DFT results

[PET-OMATPES (a learned potential that was trained on r²SCAN), at its own relaxed structure and not DFT's] Ni2VGa (Fm-3m): ΔEf = -0.29 eV per atom
[vdW-DF3-opt2] tetragonal manganese tantalum oxide (Mn₃Ta₂O₈) (I4₁/a): ΔEf = -2.32 eV per atom